Calculations on the reaction HF(g) → HF(surface, split or whole) on rearranged form of amorphous Si3N4 with NH2 and NH, after adsorbing 0.9 HF per nm² (1.16 nm² cell) with rev-vdW-DF2//r2SCAN+rVV10 (remark: not checked against measurements; a rebuilt layer, which a real surface needn't reach; its edge-sharing tetrahedra may be unusually reactive; one patch of a glass that a learned potential made) yield an average ΔE of reaction over the coverage range from zero to the present coverage of -2.72 eV.

With r2SCAN+rVV10, we obtain for the reaction OH(surface) + 1/2 Cl2(g) → Cl(surface) + 1/2 O2(g) + 1/2 H2(g) on Si(100)-(2×1), with one OH and one H on each dimer, and every OH on the same side of the row, after replacing 3.4 OH per nm² by Cl (1.18 nm² cell) (remark: this method missed its lab check on metals) an average ΔE of reaction over the coverage range from zero to the present coverage of 1.34 eV.

Calculations on the reaction HCl(g) → HCl(surface, split or whole) on amorphous HfO2, initial OH coverage 6.7 nm⁻², adsorbed HCl amount 3.3 nm⁻² (1.20 nm² supercell) with (RPA+rSE)@PBEsol//r2SCAN+rVV10 (remark: not checked against measurements; a rebuilt layer, which a real surface needn't reach; one patch of a glass that a learned potential made; rSE may overbind here) yield an average ΔE of reaction over the coverage range from zero to the present coverage of -1.37 eV.

With RPBE//r2SCAN+rVV10, we obtain for the reaction Cl(g) → Cl(surface) on aluminum (111) surface, bare before adsorption, with 7.3 × 10¹⁴ Cl atoms/cm² adsorbed (0.83 nm² supercell) (remark: r2SCAN+rVV10 missed its lab check; a rebuilt layer, which a real surface needn't reach) an average ΔE of reaction over the coverage range from zero to the present coverage of -3.19 eV.

Calculations on the reaction HCl(g) → HCl(surface, split or whole) on AlN(10-10), with one OH on each top Al and one H on each top N, after adsorbing 2.2 HCl per nm² (0.93 nm² cell) with RPBE//r2SCAN+rVV10 (remark: not checked against measurements; a rebuilt layer, which a real surface needn't reach; the starting surface has a lower form) yield an average ΔE of reaction over the coverage range from zero to the present coverage of -0.68 eV and an avg. reaction energy, initial coverage 1.1 nm⁻², final coverage as stated of -1.11 eV.

Calculations on the reaction 1/2 O2(g) → O(surface) on copper (111) surface, bare before adsorption, with 1.5 × 10¹⁴ O atoms/cm² adsorbed (0.66 nm² supercell) with rev-vdW-DF2//r2SCAN+rVV10 (remark: r2SCAN+rVV10 missed its lab check) yield an average ΔE of reaction over the coverage range from zero to the present coverage of -1.65 eV.